DFT results

We ran r2SCAN+D4 on In1 Mg3 (#194) and found that its density of electronic states g(E) within roughly 0.4 eV on either side of the Fermi level is 0.397 states/eV per atom.

We ran PBEsol on Ca9 In4 (#87) and found that its C33 is 57.43 GPa, its C44 is 19.35 GPa, its Poisson's ratio (Voigt–Reuss–Hill average) is 0.321, its isotropic aggregate VP is 3.684 km s⁻¹, its polycrystalline transverse sound velocity is 1.890 km s⁻¹ and its Debye temperature from elastic wave velocities is 199.0 K.

We ran PBEsol on Nb1 Ta4 W11 (#115) and found that its compression modulus is 285 GPa.

We ran r2SCAN on a (010) slab of Ag1 In1 Mg1 Se3 (#8) (slab thickness = 4.2 Å) and found that its electron affinity (EA) is 3.78 eV.

When the (001) surface of Ru2Co3 (Immm) (12.6 Å film) is calculated with r2SCAN, the E_surf is 3.00 J m-2.

When a (010) slab of nickel tungstate (#14) (slab thickness = 9.3 Å) is calculated with BEEF-vdW (remark: doubtful: it includes the strain energy of another functional's geometry), the E_surf is 0.53 J m-2.

We ran r2SCAN on the point defect Mo_{Cr} in Cr1 Mn1 V2 (#123) (site fraction 1/8) and found that its cell length a is 4.084 Å, its c lattice constant is 2.883 Å, its average distance from the impurity site to the 8 nearest atoms is 2.537 Å and its per-atom volume change ΔV/V0 is 1.229 %.

We ran r2SCAN on the neutral point defect V_{Sb} (4-fold site) in Ge1 Ir4 Sb3 Sr2 (#115) (30-atom host supercell) (remark: doubtful: the average over energy may be far from the value at the Fermi level itself, and can even change the other way) and found that its density of electronic states g(E) within roughly 0.4 eV on either side of the Fermi level is 0.498 states/eV per atom.

When Zr2PdCu3In2 (P-4m2) is calculated with HSE06, the density of electronic states g(E) within roughly 0.4 eV on either side of the Fermi level is 0.214 states/eV per atom.

When Fe1 O9 Sn2 Sr3 (#164) is calculated with LDA+U, the density of electronic states g(E) within roughly 0.4 eV on either side of the Fermi level is 0.201 states/eV per atom, the spin polarisation of the electronic states near the Fermi level is 43.92 % and the largest atomic spin magnetic moment is 3.746 Bohr magnetons.

We ran PBEsol on the (100) surface of Mn3Fe (I4/mmm) (7.0 Å film) (remark: doubtful) and found that its mean NN distance is 2.325 Å, its film thickness measured between the outermost atomic centers is 6.128 Å and its minimum distance between any two atoms is 2.304 Å.

When a (001)-oriented film of Ta2 W1 (thickness ~10 Å, Nb replacing the outermost Ta atoms) is calculated with PBEsol, the mean NN distance is 2.726 Å, the vertical distance between the top and bottom atoms is 7.876 Å and the nearest-neighbour separation between a substitutional atom and the host film is 2.703 Å.

When the neutral point defect Oᵢ in O6 Sb1 Sc1 Zn2 (#146) (supercell size: 40 atoms, reference: pure elements) is calculated with r2SCAN+D3(BJ)-ATM, the formation energy is 1.90 eV.

We ran vdW-DF on a (110) slab of Fe3 Mn1 Pd1 Pt1 (#25) (slab thickness = 8.5 Å) and found that its density of electronic states g(E) within roughly 0.2 eV on either side of the Fermi level is 0.941 states/eV per atom, its spin polarisation of the electronic states near the Fermi level is -58.44 % and its largest atomic spin magnetic moment is 3.913 Bohr magnetons.

We ran PET-OMAD-S (machine-learned potential) on a neutral C interstitial in BaIr2B2 (I4/mmm) (25-atom cell, from the pure elements) and found that its formation energy is 0.47 eV.

When the point defect Pb_{Al} in Ag2 Al1 F6 K1 (#148) (site fraction 1/4) is calculated with PBEsol, the substitutional energy is 6.60 eV.

We ran PBEsol on the (001) surface of RuCoAl (Cmcm) (10.6 Å film) and found that its density of electronic states g(E) within roughly 0.2 eV on either side of the Fermi level is 1.077 states/eV per atom, its spin polarisation of the electronic states near the Fermi level is -23.99 % and its largest atomic spin magnetic moment is 1.592 Bohr magnetons.

When the point defect Sb_{Bi} in Bi3 Pt2 Te1 (#147) (site fraction 1/18) is calculated with r2SCAN, the density of electronic states g(E) within roughly 0.4 eV on either side of the Fermi level is 0.440 states/eV per atom.

When a (112̄0) slab of Cd1 S2 Se1 Zn2 (#160) (slab thickness = 3.9 Å) is calculated with LDA, the E_vac − E_VBM is 6.34 eV.

When Ga2 Pt2 Zn1 (#127) is calculated with PET-OMat-S (machine-learned potential), the C44 is 47.55 GPa, the Poisson's ratio (Voigt–Reuss–Hill average) is 0.380, the isotropic aggregate VP is 3.831 km s⁻¹, the polycrystalline transverse sound velocity is 1.685 km s⁻¹ and the Debye temperature from elastic wave velocities is 223.9 K.

When the point defect Si_{Al} in B20 PdAl (site fraction 1/16) is calculated with HSE06, the density of electronic states g(E) within roughly 0.4 eV on either side of the Fermi level is 0.172 states/eV per atom.

We ran optB88-vdW on a (110) slab of Nb1 Pd2 (#139) (slab thickness = 11.8 Å) and found that its electron work function is 4.96 eV.

We ran HSEsol on the neutral point defect Si_{Ti} in Ni5 Si1 Ti1 (#123) (28-atom host supercell) and found that its density of electronic states g(E) within roughly 0.4 eV on either side of the Fermi level is 0.170 states/eV per atom.

We ran vdW-DF-cx on a neutral Ru vacancy in RuRh3 (Pm-3m) (32-atom cell) and found that its density of electronic states g(E) within roughly 0.4 eV on either side of the Fermi level is 1.214 states/eV per atom.